GGA-PBEsol predicts that RbMg2AsSe [I-4m2] (under -1% of biaxial strain in the (001) plane (on the ordered crystal's own axes)) has a unit-cell parameter a of 4.621 angstrom and a cell length c of 14.66 angstrom.
GGA-PBEsol predicts that the Ni$_{3}$Al$_{4}$ (001) surface [No. 12] (d$_{slab}$ = 18.6 Å) has a surface energy of 2.32 J/m².
GGA-PBEsol gives a neutral Mo vacancy (site 1 of 2) in TaMo3N4 [P-6m2] (32-atom cell) an electronic DOS in a window of about ±0.4 eV centered on the Fermi energy of 0.330 states/eV per atom.
PET-OMAD-S (machine-learned potential) gives niobium incorporated on the tantalum sublattice in L12 TaCo$_{3}$ (sublattice concentration 1/8) an energy of substitution of 0.31 eV.
LDA gives the (110) facet of cubic diamond (carbon) (8.8 Å slab, dangling bonds saturated with H) an ionization potential of 3.32 eV.
PBE+D3(BJ) gives NbMoS$_{2}$Se$_{2}$ [No. 187] a unit-cell parameter a of 3.290 angstrom and a cell length c of 12.22 angstrom.
PBE+D3(BJ) predicts that phosphorus incorporated on the sulfur sublattice (site 2 of 2) in Sn$_{5}$S$_{4}$Se$_{6}$ [No. 164] (P doping level: 8.33%) (remark: doubtful) has a total spin magnetic moment of the cell of 0.230 μ_B and a highest spin moment of any atom of 0.044 μ_B.
PET-OMAD-S (machine-learned potential) predicts that the (110) facet of sinoite (disilicon dinitride oxide) (d$_{slab}$ = 14.1 Å) has a surface energy of 1.92 J/m².
HSE06@PBE predicts that the YGaO$_{3}$ (001) surface [No. 12] (d$_{slab}$ = 6.0 Å) has a computed bandgap of 3.82 eV.
MACE-MPA-0 (machine-learned potential) predicts that ThAl3 [P63/mmc] has a formation energy per atom of -0.42 eV per atom. Experiment gives it a formation enthalpy of -26.7 kcal/mol (298 K).
HSE gives a 2D sheet of Sb2SSeTe [P21/m] (1-layer) an ionization potential of 5.40 eV.
r²SCAN+D3(BJ) predicts that the α-cristobalite-like carbon dioxide (001) surface [No. 92] (d$_{slab}$ = 8.5 Å) has a computed bandgap of 6.32 eV.
vdW-DF-cx gives neutral antisite ruthenium on the phosphorus sublattice (site 1 of 6) in beta-ruthenium tetraphosphide [No. 2] (30-atom supercell, P-rich conditions) (remark: doubtful: it includes the strain energy of another functional's geometry) an E$_{f}$ of 4.98 eV.
rev-vdW-DF2 predicts that a two-dimensional (2D) nanosheet of SnPb$_{3}$O$_{4}$ [No. 107] (thickness of 2 layers) (remark: doubtful) has an ionization potential of 4.96 eV.
r²SCAN predicts that Sn substituting for Ge in zinc-blende SiGe [F-43m] (1 in 16) has a computed largest E$_{g}$ near the Fermi energy of 0.825 eV and a computed highest occupied to lowest unoccupied eigenvalue gap of 0.825 eV. Measurements on Si0.5Ge0.5 (alloy, amorphous) find an optical gap of 1.43 eV (film, hydrogenated a-Si,Ge:H, about 50 at.% Ge, magnetron sputtered, Tauc plot).
GGA-PBEsol gives a thin film exposing the (111) face of MgAg$_{3}$ (film thickness ~7 Å) a unit-cell parameter a of 5.770 angstrom, an average nearest-neighbour interatomic distance of 2.874 angstrom and a vertical distance between the top and bottom atoms of 4.944 angstrom.